First-principles data

crystal  symmetry  case  method  remark  maximum zone-center phonon frequency (no LO-TO splitting) [cm^-1]
Mg<sub>3</sub>Zn<sub>2</sub>O<sub>5</sub>  I4/mmm, tetragonal  -  PBEsol  without LO-TO splitting  608
KSeO<sub>2</sub>F  P2<sub>1</sub>/m, monoclinic  ε = +1.6% along [100], all other strain components zero  r2SCAN  without LO-TO splitting  907